Calculated properties

[PET-MAD-S 1.6 (machine-learned potential)] Pb2TiO4 [I4/mmm]: volume = 14.0 Å³/atom
[AM05] SrPt3B [P4mm]: volume = 16.1 Å³/atom
[DFT-HSE06] Ta3Zr2Fe2 [C2/m]: volume = 17.4 Å³/atom
[r2SCAN+SOC] LuIrAl [P-62m], -2.4% biaxial strain in the (0001) plane: volume = 18.0 Å³/atom
[PET-OMat-S (machine-learned potential)] W2MoAl7Co [Cm]: volume = 14.7 Å³/atom
[vdW-DF2] Hf5TaVC3 [P3m1], pressure: 3 GPa: volume = 16.5 Å³/atom
[DFT-PBEsol] W6Ru7 [R-3m]: volume = 14.7 Å³/atom
[DFT-r2SCAN] TiPt3Ag2 [Cmmm]: volume = 15.7 Å³/atom